DFT results

| formula | symmetry | case | functional | remark | formation energy [eV/atom] |
|---|---|---|---|---|---|
| HfReS$_{2}$Te$_{2}$ | Imm2, orthorhombic | - | PBE | - | -0.7 |
| Ag$_{3}$Cu$_{2}$NiSn$_{2}$ | R3m, rhombohedral | - | MACE-MPA-0 (machine-learned potential) | - | 0.1 |
| InLiO | C2/m | - | PBEsol | - | -1.1 |
| RbCuO | I4/mmm | - | PBEsol | - | -1.0 |
| beta-LiGaO$_{2}$ | - | - | SevenNet-0 (machine-learned potential) | - | -2.1 |
| Pb$_{4}$S$_{3}$Te | Cc, monoclinic | P1-ordered, unlike-pair fraction 42% | PET-OMAD-S (machine-learned potential) | - | -0.5 |
| BiSbSe$_{2}$Te | P2/m, monoclinic | - | r²SCAN+D3(BJ) | - | -0.3 |
| Cd2AsCl | P3m1 | - | PBE | - | -0.4 |
| PdNiSi$_{4}$ | R-3m, rhombohedral | - | MACE-MPA-0 (machine-learned potential) | - | -0.3 |
| Sn$_{5}$Si$_{3}$ | R3m, rhombohedral | - | PBEsol | - | 0.1 |
| Ba$_{2}$TiZrO$_{6}$ | P4mm, tetragonal | - | r2SCAN | doubtful: it includes the strain energy of another functional's geometry | -3.5 |
| Mo4S3Se3Te2 | Pm | - | LDA | doubtful: it includes the strain energy of another functional's geometry | -0.7 |
| HfZrSi$_{2}$O$_{8}$ | P2, monoclinic | - | r2SCAN | - | -3.2 |
| GaAlAsSb | Pmm2, orthorhombic | - | TPSS | doubtful: it includes the strain energy of another functional's geometry | -0.2 |
| LaCuAl$_{3}$ | I4mm, tetragonal | - | SevenNet-0 (machine-learned potential) | - | -0.5 |
| Zr$_{2}$GeSiO$_{8}$ | Cmm2, orthorhombic | - | PBEsol | - | -2.8 |